Calculated properties

Calculations on CH2 adsorbed on OH-terminated amorphous SiO2 (4.1 OH nm⁻²) (coverage 0.69 per nm², intact) with ωB97M-V//r2SCAN+rVV10 (remark: the same calculation in r2SCAN+rVV10 missed its lab check; one small patch, and a learned potential made the glass; the surface is metastable, as it has a lower form; at best metastable, as a reacted form is lower in r2SCAN+rVV10) yield an adsorption energy, defined as E(adsorbate/surface) − E(surface) − E(free adsorbate) of -0.17 eV.